Boltzmann equation in PET-MAD, on a structure that the potential relaxed and DFT didn't gives Mo2O3 [R-3c] (temperature: 300) (remark: without scattering by electrons) a phononic thermal conductivity κph parallel to the crystallographic b axis at 300 K from the BTE with a machine learning potential (MLP) of 24.26 W/(m K) and a c-axis lattice thermal conductivity at 300 K from the Boltzmann transport equation with a machine-learned potential of 25.58 W/(m K).

Boltzmann equation in PET-MAD, on a structure that the potential relaxed and DFT didn't gives Nb4BaO10 [P1, #1] (temperature: 300) (remark: without scattering by electrons) a phononic thermal conductivity κph parallel to the crystallographic b axis at 300 K from the BTE with a machine learning potential (MLP) of 5.95 W/(m K) and a c-axis lattice thermal conductivity at 300 K from the Boltzmann transport equation with a machine-learned potential of 2.17 W/(m K).

In experiments on Cu2GeSe3 (Imm2), the thermal conductivity is 2.4 W/(m K) (polycrystal, 298 K). Boltzmann equation in PET-MAD, on a structure that the potential relaxed and DFT didn't predicts that Cu2GeSe3 (copper germanium selenide) [Cc, #9] (temperature: 300) (remark: without scattering by electrons) has a phononic thermal conductivity κph parallel to the crystallographic b axis at 300 K from the BTE with a machine learning potential (MLP) of 3.58 W/(m K) and a c-axis lattice thermal conductivity at 300 K from the Boltzmann transport equation with a machine-learned potential of 4.18 W/(m K).

Boltzmann equation in PET-OMat, on a structure that the potential relaxed and DFT didn't predicts that NaGd2Se3 [Immm] (temperature: 300) (remark: without scattering by electrons or spins; metallic, and in good metals electrons carry most of the heat; the lattice part leaves out scattering by electrons, so may be too high) has a phononic thermal conductivity κph parallel to the crystallographic b axis at 300 K from the BTE with a machine learning potential (MLP) of 8.07 W/(m K) and a c-axis lattice thermal conductivity at 300 K from the Boltzmann transport equation with a machine-learned potential of 4.47 W/(m K).

Boltzmann equation in PET-OMat, on a structure that the potential relaxed and DFT didn't gives TiMn2O6 [P-31m, #162] (temperature: 300) (remark: without scattering by spins) a phononic thermal conductivity κph parallel to the crystallographic b axis at 300 K from the BTE with a machine learning potential (MLP) of 9.89 W/(m K) and a c-axis lattice thermal conductivity at 300 K from the Boltzmann transport equation with a machine-learned potential of 7.72 W/(m K).

Boltzmann equation in PET-OMat, on a structure that the potential relaxed and DFT didn't gives Ni2LiO4 [Imma, #74] (temperature: 300) (remark: without scattering by spins) a phononic thermal conductivity κph parallel to the crystallographic b axis at 300 K from the BTE with a machine learning potential (MLP) of 18.34 W/(m K) and a c-axis lattice thermal conductivity at 300 K from the Boltzmann transport equation with a machine-learned potential of 14.64 W/(m K).

Boltzmann equation in PET-OMat, on a structure that the potential relaxed and DFT didn't predicts that Cu2NiTeO6 [I212121] (temperature: 300, grain: 20) (remark: without scattering by spins) has a phononic thermal conductivity κph parallel to the crystallographic b axis at 300 K from the BTE with a machine learning potential (MLP) of 1.29 W/(m K), a c-axis lattice thermal conductivity at 300 K from the Boltzmann transport equation with a machine-learned potential of 1.38 W/(m K) and a κl,avg (grain size 20 nm, 300 K, MLIP-BTE) of 0.951 W/(m K).

Boltzmann equation in PET-OMat, on a structure that the potential relaxed and DFT didn't gives Mn3Ni2O8 [C2/m, #12] (temperature: 300) (remark: without scattering by spins) a phononic thermal conductivity κph parallel to the crystallographic b axis at 300 K from the BTE with a machine learning potential (MLP) of 25.99 W/(m K) and a c-axis lattice thermal conductivity at 300 K from the Boltzmann transport equation with a machine-learned potential of 24.49 W/(m K).

Boltzmann equation in PET-OMat, on a structure that the potential relaxed and DFT didn't predicts that MgCoF6 [R-3] (temperature: 300) (remark: without scattering by spins) has a phononic thermal conductivity κph parallel to the crystallographic b axis at 300 K from the BTE with a machine learning potential (MLP) of 4.64 W/(m K) and a c-axis lattice thermal conductivity at 300 K from the Boltzmann transport equation with a machine-learned potential of 6.18 W/(m K).